DFT results

According to HSE06, spinel MgIn2Se4 has a theoretical direct band gap of 1.822 eV.
According to rVV10, SbNS (space group P2_1/c) has a theoretical direct band gap of 1.105 eV.
At the r2SCAN level, Ti6CN5 (space group P-6m2) (remark: doubtful) shows an electronic density of states near the Fermi level (within about 0.4 eV) of 0.460 states/eV per atom and a spin polarization P close to the Fermi level of 26.87 %.
According to evGW0@PBEsol, Al6TeO12 (space group R-3) has a theoretical band-gap energy of 6.42 eV.
According to PBEsol, Y5Ga (space group P4/mmm) has an electronic density of states near the Fermi level (within about 0.2 eV) of 1.299 states/eV per atom, a Voigt–Reuss–Hill shear modulus of 26.81 GPa, a polycrystalline Young's modulus (Hill) of 67.45 GPa, a second-order elastic constant C11 of 81.45 GPa, a second-order elastic constant C12 of 20.60 GPa and a second-order elastic constant C13 of 37.82 GPa.
At the vdW-DF2 level, HfTi2Ru3Fe3Ge3 (space group Imm2) shows a formation energy per atom of -0.36 eV/atom.
At the HSE06 level, Sr2Ga3Al (space group Cm) shows an electronic density of states near the Fermi level (within about 0.2 eV) of 0.150 states/eV per atom.
At the LDA level, NaLiO2 (space group P6_3/mmc) shows a m_h* (harmonic average over directions) of 1.357 m_0, a Voigt–Reuss–Hill shear modulus of 46.11 GPa, a polycrystalline Young's modulus (Hill) of 115.0 GPa, a second-order elastic constant C11 of 145.3 GPa and a second-order elastic constant C12 of 47.04 GPa.